Computed values

r2SCAN gives ThAuSn (P3m1) a phonon-limited resistivity at 300 K along the best direction of 47.30 μΩ cm, a ratio of the highest to the lowest resistivity by direction of 1.08, a phonon-limited resistivity at 77 K by Ziman's formula in r2SCAN of 10.85 μΩ cm, a rise of the phonon-limited resistivity with temperature at 300 K in r2SCAN of 0.34 % per K, a Drude lifetime of the electrons at 300 K in r2SCAN of 7.2 fs and a plasma energy in r2SCAN of 3.75 eV.